With transition-state theory on RPBE//r2SCAN+rVV10, we obtain for the etch step (*Ge)SiHF2 → *GeH + SiF2(g) (SiF2 leaving) on Ge(111) surface with each topmost Ge atom bonded to one H atom (cell area 1.25 nm²) (remark: r2SCAN+rVV10 missed its lab check on barriers) a log10 of the rate constant of crossing the barrier in s⁻¹ (25 °C) of -24.2, a log10 of the rate constant of crossing the barrier in s⁻¹ (250 °C) of -8.2 and a log10 of the rate constant of crossing the barrier in s⁻¹ (600 °C) of 0.4.
With r2SCAN meta-GGA, we obtain for an O atom (bonded to 2 In and 1 Zn; 3.24 Å from the defect) at an O vacancy holding one H (charge -1; as H on metal; the missing O was bonded to 4 In; nearest metals In at 2.0 Å, In at 2.0 Å, In at 2.5 Å, In at 2.5 Å and Zn at 3.4 Å) in amorphous multicomponent oxide with In, Ga and Zn cations in a mole ratio of 10:1:1 (remark: such values missed their lab check; a learned potential made the glass; it may ionize in a larger cell; metals trap two of the electrons, and in HSE06 such forms are almost never as stable as charge +1) a quadrupole coupling C_Q of ¹⁷O of 4.09 MHz and a field-gradient asymmetry η of 0.58.
Calculations on an O atom (neighbours Zn at 1.95 Å (which has 4 O), Zn at 2.04 Å (4 O), In at 2.13 Å (5 O), In at 2.39 Å (3 O); 3.52 Å from the defect) at an O vacancy holding one H (charge -1; as H on metal; the missing O was bonded to 2 In and 2 Zn; nearest metals Zn at 1.9 Å, In at 2.1 Å, Zn at 2.4 Å, In at 2.5 Å and Zn at 2.9 Å) in amorphous In-Zn oxide (In:Zn = 1:2) with LAK ΔSCF on r2SCAN geometries (remark: not checked against measurements; a learned potential made the glass; it may ionize in a larger cell; metals trap two of the electrons, and in HSE06 such forms are almost never as stable as charge +1; includes a lasting rearrangement of the glass; without the cell's charged background, about 0.2 eV higher per unit of positive charge) yield a core-level O 1s binding-energy shift (relative to its element's mean in the defect-free film) of -0.21 eV.
Calculations on palladium cluster containing 5 atoms, supported on silver(111) (minimum-energy configuration found, non-reacted with the surface) with RPBE (remark: the same calculation in r2SCAN+rVV10 missed its lab check; rests on an intact structure that is metastable against reacting with the surface) yield a binding energy per atom against isolated adatoms (positive if bound) of 0.40 eV, an energy to detach one atom as an isolated adatom of 0.60 eV, a binding energy per atom against free atoms (positive if bound) of 2.47 eV and an energy to split into adsorbed clusters of 3 and 2 atoms of 0.84 eV.
Calculations on the etch step PF3(g) → F (on 1 Al) + PF2 (on 1 O) (PF3 breaking its P-F bond) on bare a-Al2O3 (cell area 1.11 nm²) with HSE06-D3(BJ)//r2SCAN+rVV10 (remark: not checked against measurements; one patch of a glass that a learned potential made) yield an adsorption energy before reaction (negative if bound) of -0.70 eV and a reaction energy (from the separated reactants to the product) of -2.20 eV.
With HSE06 hybrid DFT, we obtain for the Cl_O defect in a-In-Ga-O (In/Ga = 1/5) (remark: a learned potential made the glass; not checked against measurements; a lower hop is often missed; one hop doesn't show how mobile it is; the sites that gave a value needn't be typical) a standard deviation over sites of the lowest single-hop barrier (charge +1, Cl moves to another place) of 0.65 eV.
With TASK, we obtain for N_O near the a-Al2O3/a-InGaZnO4 interface (interface 2, depth 1.4 Å into a-Al2O3, 3 aluminum neighbors) (remark: one site in one model; the same calculation in HSE06 missed its lab check) an effective correlation energy U (charge 0) of 1.72 eV.
Calculations on the removal of one surface atom as GaH(g) on GaAs(110) slab, initially bare, with H surface coverage of 3.0 atoms per square nanometre (1.35 nm² supercell) with RPBE//r2SCAN+rVV10 (remark: not checked against measurements; an upper bound) yield a removal energy (at the easiest site found, with any ligands taken from the surface) of 2.79 eV.
With r2SCAN meta-GGA, we obtain for a Ga atom (with a share of the trapped electrons; neighbours O at 1.96, 2.05, 2.05 and 2.16 Å; nearest metal Ga at 2.88 Å; 1.78 Å from the defect) at an O vacancy (charge 0; the missing O was bonded to 1 In and 2 Ga; nearest metals Ga at 1.8 Å, In at 1.8 Å, Ga at 2.6 Å, Ga at 3.3 Å and Ga at 3.3 Å) in amorphous multicomponent oxide with In, Ga and Zn cations in a mole ratio of 1:4:1 (remark: such values missed their lab check; a learned potential made the glass) a quadrupole coupling C_Q of ⁷¹Ga of -6.1 MHz and a field-gradient asymmetry η of 0.86.
Calculations on an Ni atom inserted into amorphous Ta3N5 (q = +3, E_F = E_g/2 above the VBM, average of the lowest-energy sites of all cells) with DD-PBE0 on r2SCAN geometries (remark: not checked against measurements; a learned potential made the glass) yield a solution energy (against a free Ni atom) of -4.41 eV.
With r2SCAN+rVV10, we obtain for the reaction WCl5 → WCl4* + Cl* (dissociative adsorption) on unpassivated Pd(111) surface (1.05 nm² supercell) (remark: its electronic state is in doubt; r2SCAN+rVV10's magnetism here may be an artefact) a zero-point correction to the activation barrier (from the adsorbed state) of -0.01 eV, a zero-point correction to the transition-state energy (relative to the separated reactants) of 0.00 eV, a zero-point correction to the adsorption energy before reaction of 0.01 eV and a zero-point correction to the reaction energy (from the separated reactants to the product) of 0.00 eV.
Calculations on Si on Hf's site next to a vacancy of O in HfO2 [Pca21] (charge +1, spin 1/2, on the O site with 4 Hf at a mean 2.18 Å, about C1 symmetry, nucleus: Si with 5 O at 1.74 to 1.86 Å, part of the defect, 3.77 Å from the atom with the most spin) with HSE06 hybrid DFT (remark: the electron may be partly the host's own) yield a net spin on the atom (in its Voronoi cell) of 0.001 electrons and a net s spin on the atom (in its PAW sphere) of 0.001 electrons.
Calculations on the band of the umbrella of CH3 bonded to Al (2 modes per cell) at the reacting site after the step Si-H* + AlMe3 → Si-AlMe2* + CH4 on (2×1)-reconstructed Si(100) surface with each dimer atom capped by a single H (1.2 nm² surface cell) with r2SCAN+rVV10 (remark: not checked against measurements; the product may have lower forms) yield an infrared intensity (per cell, field normal to the surface) of 7.1 km/mol.
Calculations on the F–Ti complex (F_O–Ti_Hf) in HfSiO4 [I41/amd] (charge +1, atom: Ti with 7 O at 1.94 to 2.27 Å, part of the defect) with r2SCAN ΔSCF (remark: such values missed their lab check, which had only other elements) yield a core-level Ti 2p binding-energy shift (relative to Ti on Hf's site at charge 0) of 0.44 eV, an initial-state part of the Ti 2p shift (relative to Ti on Hf's site at charge 0) of 0.36 eV and a final-state (screening) part of the Ti 2p shift (relative to Ti on Hf's site at charge 0) of 0.08 eV.
Calculations on the reaction Mg-O-H* + Zr(NMe2)4 → Mg-O-Zr(NMe2)3* + HNMe2 (next cycle's ligand exchange; following O-H* + MgCp2 → O-Mg(C5H5)* + CpH and then O-Mg(C5H5)* + H2O → O-Mg(OH)* + CpH; the grafted Mg is bonded to two O and one OH of the surface) on α-cristobalite SiO2(101) with 4.9 single silanols per nm² (1.63 nm² cell) with transition-state theory on HSE06-D3(BJ)//r2SCAN+rVV10 (remark: r2SCAN+rVV10 missed its lab check on barriers; a barrierless path may exist; a lower path may exist; the products lie above the transition state; the starting surface has a lower form) yield a log10 of the rate constant of crossing the barrier in s⁻¹ (from the adsorbed state, 100 °C) of 8.9, a log10 of the rate constant of crossing the barrier in s⁻¹ (from the adsorbed state, 200 °C) of 9.7, a log10 of the rate constant of crossing the barrier in s⁻¹ (from the adsorbed state, 300 °C) of 10.2 and a log10 of the rate constant of crossing the barrier in s⁻¹ (from the adsorbed state, 400 °C) of 10.5.
Calculations on the aqueous conversion of [Cd(C3H4N2)2(H2O)4]²⁺ (octahedral, singlet, ligand bound by 2 ring N, protonated at ring N ×2) to [Cd(C3H4N2)2(H2O)5]²⁺ (pentagonal bipyramidal, singlet, ligand bound by 2 ring N, protonated at ring N ×2) (balanced by liquid water; ligand, in any protonation state: pyrazole) with ωB97M-V/SMD//B3LYP-D4 with no outer waters (remark: not checked against measurements) yield a standard Gibbs energy change at 25 °C of 8.0 kJ/mol.
With HSE06 on r2SCAN geometries, we obtain for amorphous Ga2O3 (no defects introduced) (remark: such values missed their lab check; a learned potential made the glass) a mean size of the quadrupole coupling C_Q of ¹⁷O (mean over 8 quenched samples) of 5.29 MHz, a mean size of the quadrupole coupling C_Q of ¹⁷O (lowest of 8 quenched samples) of 5.14 MHz, a mean size of the quadrupole coupling C_Q of ¹⁷O (highest of 8 quenched samples) of 5.43 MHz, a scatter (1σ) of the mean size of the quadrupole coupling C_Q of ¹⁷O (over 8 quenched samples) of 0.09 MHz, a mean size of the quadrupole coupling C_Q of ⁷¹Ga (mean over 8 quenched samples) of 17.2 MHz and a mean size of the quadrupole coupling C_Q of ⁷¹Ga (lowest of 8 quenched samples) of 16.6 MHz.
Calculations on the Si2Cl6* → SiCl2SiCl3* + Cl* step on Si-terminated CoSi2(111) at an N,N'-diisopropylacetamidinate (iPr-amd) precoverage of 1.3 nm⁻² (1.49 nm² cell, iPr-amd: N,N'-diisopropylacetamidinate) with optB88-vdW//rev-vdW-DF2 (remark: the same calculation in rev-vdW-DF2 missed its lab check on clean surfaces' barriers) yield an activation barrier from the adsorbed reactant of 0.61 eV and an energy of the transition state relative to the gas-phase reactant of -0.14 eV.
Calculations on Ag at the Σ11 (113)[1-10] symmetric tilt grain boundary in bcc Mo (substituting for Mo, 3.04 solute atoms per nm²) with r2SCAN meta-GGA yield a shortest Ag-Mo distance of 2.81 Å, a Bader charge of the Ag solute of -0.38 e and an expansion normal to the boundary, relative to the clean one of 0.07 Å.
Calculations on cleavage through a sheet of Si on Ta sites in the (10-10) plane of TaN [P-6m2] (WC-type structure, 2.95 Si per nm² or 1 per 4 primitive cells of the plane, neutral cell, cut between atomic planes 1.70 Å apart, with N outermost on one side and Ta on the other) with r2SCAN meta-GGA (remark: r2SCAN probably overstates the clean faces' magnetism) yield a rigid separation energy (at a rigid opening of 0.25 Å) of 0.582 J/m², a rigid separation energy (at a rigid opening of 0.45 Å) of 1.442 J/m², a rigid separation energy (at a rigid opening of 0.65 Å) of 2.307 J/m², a rigid separation energy (at a rigid opening of 0.9 Å) of 3.218 J/m², a rigid separation energy (at a rigid opening of 1.4 Å) of 4.321 J/m² and a rigid separation energy (at a rigid opening of 2.2 Å) of 4.836 J/m².
Calculations on an isolated pair of neutral Lu and Pb atoms (lowest electronic state found, head-on collision, by centre-of-mass energy) with scalar-relativistic CCSD(T) (remark: not checked against measurements) yield a distance of closest approach (at 300 eV) of 1.021 Å.
Calculations on a Zn atom (bonded to 4 O; 3.76 Å from the defect) at an O vacancy (charge +2; the missing O was bonded to 2 In and 1 Ga; nearest metals Ga at 2.0 Å, In at 2.4 Å, In at 2.4 Å, Zn at 3.1 Å and Ga at 3.3 Å) in amorphous multicomponent oxide with In, Ga and Zn cations in a mole ratio of 2:1:2 with r2SCAN meta-GGA (remark: not checked against measurements; a learned potential made the glass; without the cell's charged background, about 0.2 eV higher per unit of positive charge; with the core hole its sign may differ) yield an initial-state Zn 1s binding-energy shift (relative to its element's mean in the defect-free film) of 0.28 eV and an initial-state Zn 1s binding-energy shift (relative to the same atom without the defect) of 0.01 eV.
Calculations on the F–F complex (F_O–F_O) in cubic Y2O3 [Ia-3] (charge +1, spin 1/2, about C1 symmetry, nucleus: F with 4 Y at 2.28 to 2.49 Å, part of the defect, 2.32 Å from the atom with the most spin) with PBEsol on HSE06 geometries (remark: this charge is never the stable one; in a test radical the isotropic part was over 25% off the all-electron value) yield an isotropic ¹⁹F hyperfine coupling a of 220 MHz and an axial ¹⁹F hyperfine coupling b (A∥ = a + 2b) of 22.9 MHz.
With HSE06 hybrid DFT, we obtain for the F–P complex (F_N–P_N) in wurtzite GaN [P63mc] (charge +1, spin 1/2, about C1 symmetry, nucleus: Ga with 4 N at 1.93 to 1.95 Å, 5.17 Å from the atom with the most spin) (remark: this charge is never the stable one) a net spin on the atom (in its Voronoi cell) of 0.007 electrons, a net s spin on the atom (in its PAW sphere) of 0.002 electrons, a net p spin on the atom (in its PAW sphere) of 0.004 electrons and a net d spin on the atom (in its PAW sphere) of 0.002 electrons.
Calculations on the reaction Ru(C6H6)* + O* → Ru(cyclo[CCHCHCHCHCH])* + OH* on Ru(10-15) with harmonic transition-state theory on RPBE//rev-vdW-DF2 (remark: an adsorbate's ring lies on the surface, and has nearly left its metal) yield a log10 of the backward rate constant in s⁻¹ (300 °C, per site at unit coverages) of 2.5.
Calculations on a Zn atom (bonded to 5 O; 2.85 Å from the defect) at interstitial H (charge -1; as H on metal; nearest metals Zn at 1.9 Å, In at 2.0 Å, Zn at 2.1 Å, Zn at 2.8 Å and In at 3.3 Å) in non-crystalline In-Zn oxide of metal composition In:Zn = 2:1 with r2SCAN meta-GGA (remark: not checked against measurements; a learned potential made the glass; usually not the lowest form at this charge; without the cell's charged background, about 0.2 eV higher per unit of positive charge; with the core hole its sign may differ) yield an initial-state Zn 1s binding-energy shift (relative to its element's mean in the defect-free film) of -0.04 eV and an initial-state Zn 1s binding-energy shift (relative to the same atom without the defect) of -0.05 eV.
Calculations on an O atom (neighbours In at 2.09 Å (which has 5 O), In at 2.10 Å (5 O), In at 2.14 Å (6 O); 2.57 Å from the defect) at interstitial H (charge -1; as H on metal; nearest metals In at 1.8 Å, In at 2.2 Å, Ga at 3.0 Å, Zn at 3.6 Å and In at 3.7 Å) in amorphous multicomponent oxide with In, Ga and Zn cations in a mole ratio of 3:2:1 with LAK ΔSCF on r2SCAN geometries (remark: not checked against measurements; a learned potential made the glass; usually not the lowest form at this charge; includes a lasting rearrangement of the glass; without the cell's charged background, about 0.2 eV higher per unit of positive charge) yield a core-level O 1s binding-energy shift (relative to its element's mean in the defect-free film) of -0.79 eV.
With r2SCAN on HSE06 geometries, we obtain for the Ge–Ge complex (Ge_Zr–Ge_Zr) in baddeleyite (ZrO2) (charge -1, spin 1/2, about C1 symmetry, nucleus: Ge with 3 O at 1.83 to 1.87 Å, part of the defect and with the most spin) (remark: this charge is never the stable one) a quadrupole coupling eQVzz/h of ⁷³Ge of 33.3 MHz and a net spin on the atom (in its Voronoi cell) of 0.471 electrons.
With HISS, we obtain for F at an N vacancy near the interface of hexagonal BN with monolayer MoS2 (1.8 Å into the h-BN from interface 1) (remark: one site in one model; a metastable level in HSE06; includes a wider rearrangement of the stack; the same calculation in HSE06 missed its lab check) a transition level above valence band of monolayer MoS2 (+2/+1) of 2.00 eV.
With harmonic transition-state theory on rev-vdW-DF2, we obtain for the reaction Cu(dmap)2* + H* → Cu(dmap)* + Hdmap* on Al-terminated θ-CuAl2(001) (Hdmap: 1-dimethylamino-2-propanol, dmap: 1-dimethylamino-2-propoxide) (remark: this method missed its lab check on barriers) a log10 of the backward rate constant in s⁻¹ (300 °C, per site at unit coverages) of 5.6.
Calculations on the reaction N-H* + B(OMe)3 → N-B(OMe)2* + MeOH (first ligand exchange) on β-Si3N4(0001) with 6.0 NH2 and 6.0 NH per nm² (1.50 nm² cell) with rev-vdW-DF2//r2SCAN+rVV10 (remark: r2SCAN+rVV10 missed its lab check on barriers) yield an activation barrier (from the adsorbed state) of 1.13 eV, a transition-state energy (relative to the separated reactants) of 0.62 eV, a reverse barrier (from the adsorbed products) of 0.83 eV and an overall barrier (largest rise from any state to a later one, desorption included) of 1.13 eV.
Calculations on one adsorbed P atom on an Re(0001) substrate with transition-state theory on PBEsol with r2SCAN+rVV10's prefactor (remark: the same calculation in r2SCAN+rVV10 missed its lab check on barriers) yield a rate per path of hopping in the easiest direction (25 °C) of 8.7e+08 s⁻¹, a rate per path of hopping in the easiest direction (100 °C) of 4.8e+09 s⁻¹, a rate per path of hopping in the easiest direction (250 °C) of 3.4e+10 s⁻¹ and a rate per path of hopping in the easiest direction (400 °C) of 1e+11 s⁻¹.